Calculated properties

Compound  Space group  Case  Method  Remark  ¹⁷⁷Hf Fermi contact hyperfine interaction [MHz]  Axial part (A∥ − A_iso)/2 of the ¹⁷⁷Hf hyperfine tensor [MHz]
monoclinic hafnium oxide  P2_1/c  complex formed by a calcium atom occupying a hafnium lattice site and a tantalum atom occupying a hafnium lattice site, charge 0, spin 1/2, about C1 symmetry, nucleus: Hf with 7 O at 2.04 to 2.26 Å, 3.98 Å from the atom with the most spin  PBEsol on HSE06 geometries  this charge is never the stable one; the isotropic part lacks core polarization  2.96  3.83
HfZrO4  Pc  Al on Hf's site next to N on O's site, polar orthorhombic phase, Hf and Zr in alternate (001) planes, charge -1, spin 1/2, on the O site with 2 Hf and 1 Zr at a mean 2.11 Å, about C1 symmetry, nucleus: Hf with 6 O at 2.02 to 2.32 Å and 1 N at 2.23 Å, 2.23 Å from the atom with the most spin  r2SCAN on HSE06 geometries  this charge is never the stable one; the isotropic part lacks core polarization  -22.0  -0.70
HfSiO4  I41/amd  Si on Hf's site next to a vacancy of Hf, charge -1, spin 1/2, about C1 symmetry, nucleus: Hf with 8 O at 1.98 to 2.36 Å, 2.36 Å from the atom with the most spin  PBEsol on HSE06 geometries  the isotropic part lacks core polarization  -9.94  -0.42